formula  symmetry  functional  largest persistent d-electron local moment in the paramagnet [μ_B]  maximum instantaneous local moment of a d shell [μ_B]
Mg2Sc2MnS6  C2/m, #12  PBEsol+DMFT  4.756  4.782